Simulation summary

At the DFT-r2SCAN level, intermetallic PtNiGa in C2/m shows a density of states N(E) averaged over approximately EF ± 0.2 eV of 0.432 states/eV per atom.

According to DFT-r2SCAN, the (110) surface of Mg4La5Al in P4/mmm (8.2 Å film) has a density of states N(E) averaged over approximately EF ± 0.2 eV of 0.867 states/eV per atom.

According to mBEEF, Mg3Ir2Cu in Cmmm has a density of states N(E) averaged over approximately EF ± 0.2 eV of 0.232 states/eV per atom.

At the DFT-PBEsol level, the (100) surface plane of titanium molybdenum nitride (Ti2Mo2N3) in I4/mmm (4.2-Å-thick slab) shows a density of states N(E) averaged over approximately EF ± 0.2 eV of 0.760 states/eV per atom.

According to HSE12s, the (110) surface plane of intermetallic Sc2HfGa in P4/mmm (4.5-Å-thick slab) has a density of states N(E) averaged over approximately EF ± 0.2 eV of 0.792 states/eV per atom.

At the HSE12s level, the (0001) surface plane of intermetallic Ni6Zn8Ga in R-3 (9.7-Å-thick slab) shows a density of states N(E) averaged over approximately EF ± 0.2 eV of 0.401 states/eV per atom.

At the DFT-HSE06 level, the (10-10) surface plane of molybdenum nickel arsenide (MoNiAs) in P-62m (15.5-Å-thick slab) shows a density of states N(E) averaged over approximately EF ± 0.2 eV of 0.456 states/eV per atom.

According to rev-vdW-DF2, the (110) surface plane of intermetallic VIr2Zn in P4/mmm (5.9-Å-thick slab) (remark: doubtful) has a density of states N(E) averaged over approximately EF ± 0.2 eV of 0.863 states/eV per atom.

According to DFT-r2SCAN, a slab model of the (010) surface of intermetallic Ca6Pt5Ag (approx. thickness: 7 Å, orientation: {110} (parent cubic basis), substitution: Sr for outermost Ca) (remark: doubtful) has a density of states N(E) averaged over approximately EF ± 0.2 eV of 0.204 states/eV per atom.

According to rev-vdW-DF2, the (001) surface of Ta2Al in I41/amd (12.9 Å film) has a density of states N(E) averaged over approximately EF ± 0.2 eV of 0.641 states/eV per atom.

At the DFT-r2SCAN level, the (110) surface of Y2CoAl in P4/mmm (4.8 Å film) shows a density of states N(E) averaged over approximately EF ± 0.2 eV of 0.730 states/eV per atom and a largest local spin magnetic moment μ_spin of 1.653 μB.

According to r2SCAN+rVV10, the (110) surface plane of intermetallic MgTi2Mo in P4/mmm (11.4-Å-thick slab) has a density of states N(E) averaged over approximately EF ± 0.2 eV of 1.190 states/eV per atom.

At the N12 level, inverse Heusler CoGaMn2 in F-43m (remark: doubtful) shows a density of states N(E) averaged over approximately EF ± 0.2 eV of 0.326 states/eV per atom, an average electron speed at the Fermi level of 1.680 10⁵ m/s, a spin polarization near the Fermi level of 73.55 % and a largest local spin magnetic moment μ_spin of 2.397 μB.

At the DFT-PBEsol level, the (110) surface of YSc4 in I4/mmm (4.7 Å film) shows a density of states N(E) averaged over approximately EF ± 0.2 eV of 3.180 states/eV per atom.

According to mBEEF, a slab model of the (110) surface of intermetallic Au8Ag (approx. thickness: 12 Å, orientation: {100} (parent cubic basis), substitution: Pt for outermost Au) has a density of states N(E) averaged over approximately EF ± 0.2 eV of 0.769 states/eV per atom.

At the DFT-PBEsol level, the (001) surface plane of titanium iron phosphide (TiFeP) in Pnma (10.1-Å-thick slab) shows a density of states N(E) averaged over approximately EF ± 0.2 eV of 0.788 states/eV per atom, a spin polarization near the Fermi level of -17.09 % and a largest local spin magnetic moment μ_spin of 1.558 μB.

According to DFT-PBEsol, the (110) surface of Fe3Pd5 in P4/mmm (7.6 Å film) has a density of states N(E) averaged over approximately EF ± 0.2 eV of 0.908 states/eV per atom, a spin polarization near the Fermi level of -62.61 % and a largest local spin magnetic moment μ_spin of 3.249 μB.

At the HSE12s level, the (11-20) surface plane of tantalum cobalt nickel silicide (TaCoNiSi3) in R3m (7.7-Å-thick slab) shows a density of states N(E) averaged over approximately EF ± 0.2 eV of 0.251 states/eV per atom.

According to HISS, the (100) surface plane of intermetallic Co3Pt4Ni in I4/mmm (3.8-Å-thick slab) has a density of states N(E) averaged over approximately EF ± 0.2 eV of 0.265 states/eV per atom, a spin polarization near the Fermi level of -40.61 % and a largest local spin magnetic moment μ_spin of 2.717 μB.

At the r2SCAN+D3(BJ)+SOC level, intermetallic AuAg5 in P4/mmm shows a density of states N(E) averaged over approximately EF ± 0.2 eV of 0.247 states/eV per atom.

At the optPBE-vdW level, a (110) film of TaNbWMo (about 9 Å thick) shows a density of states N(E) averaged over approximately EF ± 0.2 eV of 0.899 states/eV per atom.

According to DFT-PBEsol, the (11-20) surface of ScZn2 in P6/mmm (6.4 Å film) has a density of states N(E) averaged over approximately EF ± 0.2 eV of 1.216 states/eV per atom.

At the MVS level, the (101) surface plane of intermetallic TaRh in P4/mmm (9.1-Å-thick slab) (remark: doubtful: the cells may differ in a second way, such as a distortion that only some of them made, so their differences needn't come from the stated change) shows a density of states N(E) averaged over approximately EF ± 0.2 eV of 0.824 states/eV per atom.

At the DFT-HSE06 level, MgRh4Zn3 in R-3m shows a density of states N(E) averaged over approximately EF ± 0.2 eV of 0.359 states/eV per atom.